Computed values

Q: What does r2SCAN give for a beryllium dopant on a silicon site ($\mathrm{Be_{Si}}$) in HfSiO$_{4}$ (I4$_{1}$/amd)?
A: The Bader charge on Be for defect charge state q = -2 is 1.76 e.